DFT results

Within HSE06 on r2SCAN geometries, an O atom (bonded to 2 Ga and 1 Zn; 3.20 Å from the defect) at interstitial H (charge -1; as a hydroxyl; nearest metals Ga at 2.2 Å, Zn at 2.4 Å, Ga at 2.4 Å, In at 2.9 Å and Ga at 3.0 Å) in am-InGaZnO4 (remark: such values missed their lab check; a learned potential made the glass; metals trap two of the electrons, and in HSE06 such forms are almost never as stable as charge +1; includes a lasting rearrangement of the glass; the sign means little, as η is near 1) is found to have an electric quadrupole coupling constant C_Q of the O-17 nucleus of 4.22 MHz.